Q: What does r2SCAN give for monoclinic YMoN₃ (C2/c)?
A: The r2SCAN bandgap divided by the mean electron effective mass is 1.41 eV/mₑ.

Task: estimate the r2SCAN+rVV10 result for Ag2SnSe2S (Cmc21).
Answer: r2SCAN bandgap divided by the mean electron effective mass 2.64 eV/mₑ